alpha-quartz SiO2 in P3221, Cu on Si's site
functional: the study of a defect (r2SCAN, against HSE06's band edges)
ΔEf of the defect at midgap under optimal growth conditions for its formation: 3.08 eV

monoclinic LiAc2TaO6 in P2_1/c
functional: r²SCAN
V/N: 13 Å³/atom

tetragonal ErMn2Ge2 in I4/mmm
functional: vdW-DF-cx
V/N: 16 Å³/atom

orthorhombic Na2ZnS2 in Ibam
functional: r2SCAN, harmonic
lowest Γ-point optical phonon frequency (r2SCAN, negative if imaginary): 78 cm⁻¹
ω_max(Γ) (r2SCAN, no LO-TO splitting): 320 cm⁻¹
min. cell-doubling phonon freq. (r2SCAN, imaginary as negative): 47 cm⁻¹
largest imaginary phonon frequency (r2SCAN, given as negative, 0 if none): 0 cm⁻¹
phonon cutoff frequency from r2SCAN: 335 cm⁻¹
⟨ωph⟩ (r2SCAN): 172 cm⁻¹

tetragonal ScCu2Zn9 in I4_1/amd
functional: r²SCAN
average energy of a set of vacancies: 0.93 eV

monoclinic AgCd2GaSe2S2 in Cm, start: HSE06
functional: GW (G0W0 from HSE06)
calculated band gap: 1.4 eV

monoclinic CePd3As2 in C2/m
functional: r²SCAN
crystal density: 9.19 g cm⁻³
energy above the lowest-energy combination of other phases: -22 meV/atom
cohesive energy (E_coh): 4.56 eV/atom
electronic DOS g(EF): 0.48 per eV per atom

langbeinite-type Ba2Zr2Si3O12
functional: a fit to the RPA's screening (on r2SCAN's bands)
inverse screening radius: 1.35 Å⁻¹